Calculated properties

perovskite gadolinium scandate, -1% uniaxial strain along [001]
functional: PBEsol
longest Gd bond length in the first coordination shell: 2.852 angstrom
mean transverse strain ε_trans: 0.314 %